Simulation summary

crystal & system & functional & remark & I$_{IR}$ per cell (in-plane, x + y) [km/mol] \\
\hline
Q³ α-cristobalite SiO$_{2}$(101) surface (4.9 SiOH nm⁻²) & band of the O-H stretch of OH bonded to Hf and Si (one mode per cell) at the reacting site before the step Hf-O-H* + AlMe3 → Hf-O-AlMe2* + CH4 (earlier: HfCl4 binds at O-H and loses Cl as HCl, then H2O replaces the grafted group's Cl with OH, releasing HCl (three times)), 1.6 nm² cell & GGA-PBEsol & not checked against measurements; rough, from few k-points & 170 \\